compound  space group  functional  remark  energy relative to the Pmmn ordering [meV atom⁻¹]
RbKC2  Cc  HSEsol  doubtful: it includes the strain energy of another functional's geometry  21.30
TeSeO4  Pmm2  MACE-MPA-0+D3(BJ) (machine-learned potential)  -  1.437
InAu2Bi  Pmma  PET-OMat-S (machine-learned potential)  -  14.07
NbMoSe4  Pmma  HSE06+D3(BJ)  doubtful: it includes the strain energy of another functional's geometry  0.701
MoNbS4  Amm2  LDA  doubtful: it includes the strain energy of another functional's geometry  4.175